Simulation summary

| Crystal | Space group | System | Method | Remark | Result |
|---|---|---|---|---|---|
| orthorhombic AlAu<sub>2</sub>(001) | Pnma | 8.9 Å film | r2SCAN+SOC | doubtful | electronic DOS in a window of about ±0.2 eV centered on the Fermi energy 0.389 states/eV per atom |
| orthorhombic ordered GaP<sub>0.875</sub>As<sub>0.125</sub> | Fmm2 | neutral P self-interstitial (P<sub>i</sub>), 32-atom cell, from the pure elements | r2SCAN | doubtful | defect formation energy 3.98 eV |
| HgZn4S3Te2 | Cm | neutral Te interstitial, 30-atom cell, from the pure elements | PBEsol | - | defect formation energy 2.45 eV |
| orthorhombic AlAg<sub>14</sub>Mg | Amm2 | neutral interstitial H (H<sub>i</sub>), 32-atom cell | v2-sregTM | - | electronic DOS in a window of about ±0.4 eV centered on the Fermi energy 0.291 states/eV per atom |
| monoclinic SnTi<sub>2</sub>WS<sub>8</sub> | C2/m | neutral Sn-on-Ti antisite defect (SnTi), 36-atom cell, from the pure elements | r2SCAN | - | defect formation energy 3.21 eV |
| tetragonal InAgTe<sub>2</sub> | I-42d | Lu at the In position (LuIn), 1 in 8 | optB88-vdW | - | ΔE<sub>sub</sub> -1.73 eV |
| monoclinic Nb<sub>3</sub>Ti<sub>7</sub>(100) | C2/m | 13.0 Å film | r2SCAN | - | work function Φ 3.76 eV |
| tetragonal Ag<sub>4</sub>Hf | I4/mmm | - | HSE06 | - | calculated band-gap energy 0.00 eV |